First-principles data

SrLi₂S₂ in I4₁/amd, tetragonal by GW (G0W0 from r²SCAN) → calculated direct band gap 4.768 eV
CaAg₂GeO₄ in I222, orthorhombic by DFT (r2SCAN) → cell volume per atom 14.1 Å^3/atom
YIrIn in C2/m by PET-OMat-S (machine-learned potential) (remark: doubtful: it relaxed to a cell whose proportions differ from the given one's by over 8%) → cell volume per atom 22.9 Å^3/atom
FePSe in P21/c, +1.5% uniaxial strain along [001] by hybrid DFT (HSE06) → calculated Eg 1.09 eV